Calculated properties

At the r2SCAN+D3(BJ) level, the (100) CuIn2AsS2 surface in No. 119 (8.1 Å thick film) shows an EA of 4.5 eV. According to DFT-PBEsol, the (010) In4AlP2Sb3 surface in No. 8 (8.7 Å thick film) has an EA of 3.9 eV. According to hybrid DFT (HSE06), the (11-20) CdGaAsS surface in No. 160 (8.1 Å thick film) has an EA of 3.6 eV. At the rev-vdW-DF2 level, the (11-20) facet of Ca2MgO3 (calcium magnesium oxide) in No. 164 (4.9 Å thick film) shows an EA of 2.4 eV. At the DFT (LDA) level, the (0001) surface of α-Ga2O3 in R-3c (9.0 Å film) shows an EA of 4.5 eV. Measurements on Ga2O3 (C2/m) find an electron affinity of 4 eV (approximate). At the MGGAC level, the (001) facet of YLF (yttrium lithium fluoride) (10.7 Å thick film) shows an EA of 1.2 eV. According to hybrid DFT (HSE06), the (11-20) InAl3As3Sb surface in No. 156 (8.3 Å thick film) has an EA of 3.6 eV. At the HSEsol level, the (010) facet of BaMnF4 (barium manganese fluoride) in No. 36 (22.6 Å thick film) (remark: not the ground state) shows an EA of 1.4 eV. According to DFT (r2SCAN), the (110) LiVSi2O6 surface in No. 15 (12.5 Å thick film) has an EA of 4.5 eV. At the hybrid DFT (HSE06) level, the (001) surface of Ca2RhF8 in C2/m (8.5 Å film) shows an EA of 5.5 eV. According to DFT-PBEsol, the (110) surface of Ag2HgGeS2Se2 in Fmm2 (5.8 Å film) has an EA of 4.6 eV. At the DFT (r2SCAN) level, the (010) PbClBr surface in No. 62 (9.1 Å thick film) shows an EA of 3.5 eV.